First-principles data

anatase TiO2 in I41/amd, F on O's site next to Mg on Ti's site, charge 0, spin 1/2, about C2v symmetry, nucleus: Mg with 5 O at 2.03 to 2.17 Å and 1 F at 2.08 Å, part of the defect, 2.17 Å from the atom with the most spin | HSE06 hybrid DFT (remark: this charge is never the stable one; the isotropic part lacks core polarization) | principal ²⁵Mg hyperfine value (smallest in size) 0.99 MHz | principal ²⁵Mg hyperfine value (middle in size) 1.75 MHz | principal ²⁵Mg hyperfine value (largest in size) 1.79 MHz
α-quartz SiO2 in P3221, Mg on Si's site next to Sn on Si's site, charge -1, spin 1/2, about C1 symmetry, nucleus: Mg with 4 O at 1.82 to 2.01 Å, part of the defect, 2.01 Å from the atom with the most spin | HSE06 hybrid DFT (remark: HSE06, which gave the structure, may spread the hole too far; the isotropic part lacks core polarization) | principal ²⁵Mg hyperfine value (smallest in size) 3.39 MHz | principal ²⁵Mg hyperfine value (middle in size) 3.76 MHz | principal ²⁵Mg hyperfine value (largest in size) 4.01 MHz